## intermetallic Fe3CoNi8 (Cmmm, no. 65)
PET-OMat-S (machine-learned potential) results
remark: without LO-TO splitting
top zone-centre optical mode: 279 cm^-1

## germanium(IV) selenide (GeSe2) (I-42d, no. 122), under 8 GPa
DFT-HSE06 results
volumetric strain: -22.29 %

## bismuth molybdenum nitride BiMoN3 (Ama2, no. 40), under uniaxial strain of -2% in the [100] direction
DFT-HSE06 results
V/N: 15.4 Å³/atom

## niobium(II) sulfide (NbS) (P-6m2, no. 187), biaxially strained by +2% in the (10-10) plane
DFT-HSE06 results
computed VBM–CBM gap: 0.00 eV